We ran r2SCAN ΔSCF on an O atom (neighbours Ga at 1.85 Å (which has 4 O), Zn at 1.98 Å (4 O), In at 2.17 Å (6 O)) in amorphous InGaZnO₄ with a low mass density of 5.24 g cm⁻³ (quenched structure 8, no defects) (remark: not checked against measurements; a learned potential made the glass) and found that its O 1s core-level binding energy shift relative to the O average in the defect-free film is -0.43 eV.